Computed values

WC gives AgNiY (Pmma) (remark: doubtful: it includes the strain energy of another functional's geometry) a heat of formation of -0.32 eV per atom.